Simulation summary

| formula | symmetry | case | functional | result | measured |
|---|---|---|---|---|---|
| BN | P-6m2 | -4.5% uniaxial strain along [1-100], other dimensions held | HSE06+BSE | binding energy of the first direct exciton 0.681 eV; optical gap (lowest bright exciton) 5.240 eV; refractive index at λ = 589 nm from the Bethe–Salpeter equation 2.163 | unstrained BN (hexagonal, P63/mmc): exciton binding energy 150 meV (approximate); unstrained BN (phase not stated): refractive index 2.0727 (at 1.22364e+06 nm, at 245 GHz) |
| InSb2O4Br | P4/mmm | - | GW (G0W0 from PBE) | E_onset (α = 10 μm⁻¹) 3.593 eV; optical reflectance for 589 nm light 18.35 %; RI at 589 nm 2.499; k at 589 nm 0.000; RI at 193 nm 2.326; k at 193 nm 2.158 | - |